{"compound": "cubic C", "space_group": "Fd-3m", "system": "Ge-B pair (Ge_C–B_C), charge 0, spin 1/2, about C3v symmetry, nucleus: C with 4 C at 1.52 to 1.55 Å, 5.35 Å from the atom with the most spin, mean of 3 alike", "method": "DFT-HSE06", "principal ¹³C hyperfine value (smallest in size) [MHz]": 2.36, "principal ¹³C hyperfine value (middle in size) [MHz]": 2.47, "principal ¹³C hyperfine value (largest in size) [MHz]": 5.35, "core-polarization part of the isotropic ¹³C hyperfine coupling [MHz]": -0.82}
{"compound": "4H-CSi", "system": "vacancy on the C sublattice paired with a vanadium dopant on a Si site, 4H polytype, charge +2, spin 1/2, on the hexagonal site of C and the quasi-cubic site of Si, about Cs symmetry, nucleus: C with 3 Si at 1.88 to 1.90 Å and 1 V at 1.93 Å, 1.93 Å from the atom with the most spin, mean of 2 alike", "method": "DFT-HSE06", "principal ¹³C hyperfine value (smallest in size) [MHz]": -16.6, "principal ¹³C hyperfine value (middle in size) [MHz]": -20.2, "principal ¹³C hyperfine value (largest in size) [MHz]": -26.0, "core-polarization part of the isotropic ¹³C hyperfine coupling [MHz]": 6.55}